Simulation summary

r2SCAN meta-GGA run on monoclinic RbLiCdO2 (C2/m), +2% biaxial strain in the (001) plane finished: minimum optical phonon frequency ω_min at the Γ point (imaginary modes negative) = 51.34 cm-1, ε_∞ (isotropic average) = 3.553, isotropically averaged refractive index n(λ → ∞) = 1.885
r2SCAN+D3(BJ) run on trigonal Rh3P3I5Cl (P31m) finished: highest Gamma-point phonon wavenumber of the calculated cell = 475.0 cm-1, alloy formation enthalpy from the P3m1 parent compounds RhPCl2 and RhPI2 = 12.10 meV/atom
HSE06 hybrid DFT run on monoclinic ordered MgSe0.125S0.125Te0.75 (Pm), -1% uniaxial strain along [010] finished: mean atomic volume = 31.1 Å3/atom
r2SCAN meta-GGA run on trigonal ordered Ga2.5Al0.5N2As (P3m1) (remark: without LO-TO splitting) finished: ω_max(Γ) = 640 cm-1
GGA-PBEsol run on cubic SrPt4In (F-43m) finished: density of electronic states g(E) within roughly 0.2 eV on either side of the Fermi level = 0.342 states/eV per atom, Hill-averaged shear modulus G_H = 56.29 GPa, polycrystalline Young's modulus (Hill) = 150.8 GPa, stiffness matrix element C11 = 216.0 GPa, stiffness matrix element C12 = 126.2 GPa, stiffness matrix element C44 = 65.46 GPa
HLE17 run on K3SbS3 (R3m) (remark: doubtful) finished: hole effective mass m_h* harmonically averaged over directions = 4.862 m₀
r2SCAN meta-GGA run on trigonal SrCdO2 (P3_121) finished: minimum optical phonon frequency ω_min at the Γ point (imaginary modes negative) = 16.02 cm-1, ε_∞ (isotropic average) = 3.949, isotropically averaged refractive index n(λ → ∞) = 1.987
SevenNet-0 (machine-learned potential) run on AgNiSb2 (P-3m1) finished: formation energy per atom = -0.13 eV per atom
GGA-PBEsol run on rhombohedral BaHfSb2 (R-3m) finished: θ_D from elastic constants = 201.8 K
TPSSh run on hexagonal RbScO2 (P6_3/mmc), at 3 GPa finished: theoretical bandgap = 4.56 eV
HSE06 hybrid DFT run on ZnTe (I4/m) finished: theoretical bandgap = 2.11 eV [observed: ZnTe (F-43m): band gap 2.2 eV (approximate)]
PET-OMat-S (machine-learned potential) run on monoclinic Hf6Al3CN2 (C2/m) finished: Hill-averaged shear modulus G_H = 79.09 GPa, polycrystalline Young's modulus (Hill) = 199.2 GPa, highest Gamma-point phonon wavenumber of the calculated cell = 623.1 cm-1, alloy formation enthalpy from the R-3m parent compounds Hf2AlN and Hf2AlC = -15.96 meV/atom, Poisson's ratio from the Hill-averaged bulk and shear moduli = 0.259, longitudinal acoustic velocity (polycrystalline average) = 4.878 km/s